Simulation summary

Th₃CO₄ [R3̄m, No. 166] was studied in DFT-r2SCAN, where its magnetization M equals 0.0 μB/atom.

Na₃CuTe₂ [Ibam, No. 72] was studied in DFT-r2SCAN, where its density equals 3.86 g/cc, its energy above the lowest-energy combination of other phases equals 121 meV atom⁻¹ and its E_coh per atom equals 2.69 eV per atom.

Within DFT-r2SCAN, CeCo₂Ni₂Al [Cmmm, No. 65] (remark: the magnetic order is undecided) is found to have a largest local moment of 1.11 μ_B, a saturation magnetization of 0.00 T, an unsigned degree of spin polarisation at EF of 0.0 % and an energy by which FM order is favored over the best competing order of -3 meV per magnetic atom.

Zr₃V₅N₄ [Pmm2, No. 25] was studied in DFT-PBE, where its formation energy from the elements equals -1.1 eV per atom.

Within r2SCAN+U, Cr₂VO₆ [P2₁/c, No. 14] is found to have a magnetization M of 0.6 μB/atom.

CaNi₂Ge₂ [I4/mmm, No. 139] was studied in r2SCAN+rVV10, where its formation energy from the elements equals -0.6 eV per atom.

Within DFT-r2SCAN, Rh₂BiSb [P2₁/m, No. 11] is found to have a formation energy from the elements of -0.4 eV per atom.

Pd₃BrCl₅ [P1, No. 1] was studied in r2SCAN+rVV10, where its magnetization M equals 0.0 μB/atom.

LuFe₃Co₂ [P6/mmm, No. 191] was studied in DFT-r2SCAN, where its formation energy from the elements equals -0.1 eV per atom.

Within DFT-PBE, Hg₂ZnTe₂Cl₂ [I2₁2₁2₁, No. 24] is found to have a density of 5.73 g/cc, an energy above the lowest-energy combination of other phases of 47 meV atom⁻¹ and an E_coh per atom of 1.87 eV per atom.

molybdenum oxytrichloride (MoOCl₃) [P4₂/mnm, No. 136] was studied in r2SCAN+rVV10, where its volume equals 21 Å³ per atom.

Within DFT-r2SCAN, Cs2LiFe(CN)6 [Fm-3m] is found to have a largest local moment of 0.86 μ_B, a saturation magnetization of 0.04 T and an energy by which FM order is favored over the best competing order of 0.0 meV per magnetic atom.

Within DFT-PBE, Sr₂SiS₄ [Ama2, No. 40] is found to have a density of 3.05 g/cc, an energy above the lowest-energy combination of other phases of 14 meV atom⁻¹ and an E_coh per atom of 4.44 eV per atom. Measurements on Sr2SiS4 (monoclinic, P21/m) find a density of 3.18 g/cm³ (direct density measurement).

Within DFT-r2SCAN, Sr(NO₂)₂ [P1, No. 1] is found to have a calculated smallest direct band-gap energy Eg,dir of 2.97 eV.

Sc2Zr7In [P21/m] was studied in DFT-r2SCAN, where its modulus of rigidity (G) equals 42 GPa and its Young's modulus equals 107 GPa.

Within DFT-r2SCAN, Sr₃Fe₂O₇ [Cmcm, No. 63] is found to have a formation energy from the elements of -2.4 eV per atom.

Within DFT-HSE06, NiFeVO₄ [Imma, No. 74] is found to have a volume of 10 Å³ per atom.

Sc₂Hf₂Os₃Pt [P4/mmm, No. 123] was studied in DFT-r2SCAN, where its magnetization M equals 0.0 μB/atom.

Ca₂Mg₂Cu₁₅ [R3̄m, No. 166] was studied in DFT-r2SCAN, where its formation energy from the elements equals -0.1 eV per atom.

thortveitite-type Mg2As2O7 [C2/m] was studied in DFT-PBE, where its magnetization M equals 0.0 μB/atom.

LiPdH [P4/mmm, No. 123] was studied in DFT-PBE, where its magnetization M equals 0.0 μB/atom.

Within DFT-r2SCAN, YNi₂Ge [P6₃/mmc, No. 194] is found to have a calculated energy band gap of 0.0 eV.

BaSeS2 [P-421m] was studied in DFT-r2SCAN, where its magnetization M equals 0.0 μB/atom.

Within DFT-PBE, FePS [P2₁3, No. 198] is found to have a formation energy from the elements of -0.4 eV per atom.